## Sc4RhCo2Hg [R-3m, no. 166], biaxially strained by +1.2% in the (0001) plane
r2SCAN results
density of electronic states g(E) within roughly 0.2 eV on either side of the Fermi level: 0.656 states/eV per atom
spin polarization around the Fermi energy: -9.23 %
largest local spin magnetic moment μ_spin: 1.649 μB

## Fe3CoMnNi [P4mm, no. 99], under biaxial strain of +1.6% in the (001) plane, other dimensions fixed
optB86b-vdW results
density of electronic states g(E) within roughly 0.2 eV on either side of the Fermi level: 1.370 states/eV per atom
spin polarization around the Fermi energy: -23.67 %
largest local spin magnetic moment μ_spin: 2.745 μB

## Sc4RhCo2Mg [R-3m]
r2SCAN+rVV10 results
remark: doubtful: a missing or small moment may come from starting with too little spin, or none
density of electronic states g(E) within roughly 0.2 eV on either side of the Fermi level: 0.382 states/eV per atom

## HfAlGe [Cmcm], -0.75% biaxial strain in the (001) plane
LDA results
density of electronic states g(E) within roughly 0.2 eV on either side of the Fermi level: 0.430 states/eV per atom
strain energy: 1.058 meV per atom
average in-plane stress (tensile positive): -1.201 GPa

## NiAuCu3In [P3m1, no. 156]
PBEsol results
density of electronic states g(E) within roughly 0.2 eV on either side of the Fermi level: 0.421 states/eV per atom

## CuPt2AgAl4 [Cmmm, no. 65]
LAK results
density of electronic states g(E) within roughly 0.2 eV on either side of the Fermi level: 0.232 states/eV per atom

## Fe5Ga2Al [I4/mmm, no. 139], spin-unpolarized
LDA results
density of electronic states g(E) within roughly 0.2 eV on either side of the Fermi level: 1.589 states/eV per atom

## body-centered tetragonal In, +3% strain applied along the [001] axis
HSE12 results
density of electronic states g(E) within roughly 0.2 eV on either side of the Fermi level: 0.363 states/eV per atom
mean Fermi speed: 18.47 10⁵ m/s

## LiMgLa2Ru2Si4 [C222], -1.5% biaxial strain in the (001) plane
vdW-DF2 results
density of electronic states g(E) within roughly 0.2 eV on either side of the Fermi level: 0.821 states/eV per atom
strain energy: 4.100 meV per atom
average in-plane stress (tensile positive): -2.236 GPa

## Ti4AlSiC2 [P-6m2, no. 187]
LDA results
density of electronic states g(E) within roughly 0.2 eV on either side of the Fermi level: 0.367 states/eV per atom

## ZrNi2Sn [P63/mmc, no. 194]
PBEsol results
density of electronic states g(E) within roughly 0.2 eV on either side of the Fermi level: 0.686 states/eV per atom

## Ag7Cu [P4/mmm], +2% biaxial strain in the (110) plane
HSE06 results
density of electronic states g(E) within roughly 0.2 eV on either side of the Fermi level: 0.232 states/eV per atom